Simulation summary

transition-state theory on rev-vdW-DF2//r2SCAN+rVV10 run on amorphous HfO2 with 6.7 OH per nm², reaction O-H* + ZrCp(NMe2)3 → O-Zr(C5H5)(NMe2)2* + HNMe2 (ZrCp(NMe2)3 = (cyclopentadienyl)tris(dimethylamido)zirconium) at a full inhibitor layer of (dimethylamino)trimethylsilane (bound by SiMe3(NMe2) + H* → SiC3H9* + C2H7N; 2.5 per nm²), 1.19 nm² cell, gas at 10 Pa (remark: not checked against measurements; a surface atom is drawn up, over an unknown barrier; an unconfirmed saddle; one patch of a glass that a learned potential made; other bonds change too; with estimated vibrations) finished: log10 of net reaction events per site per second at 150 °C, disregarding competing reactions = -23.5, log10 of net reaction events per site per second at 250 °C, disregarding competing reactions = -20.0, log10 of net reaction events per site per second at 350 °C, disregarding competing reactions = -17.7